First-principles data

compound & case & theory & remark & IR intensity per cell with the field normal to the surface [km/mol] \\
\hline
α-cristobalite SiO2(101) slab bearing 4.9 single silanols (≡Si-OH) per square nanometer of surface & band of the Si-O stretch of OH bonded to Si (mixed with the bend of OH bonded to Si; motion of the slab's own bonds; the lower in wavenumber of 2 such; one mode per cell) at the reacting site before the step O-MoCl4* + N2H4 → O-MoCl3(NHNH2)* + HCl (earlier: MoCl5 binds at O-H and loses Cl as HCl), 1.6 nm² cell & PBEsol & not checked against measurements & 27 \\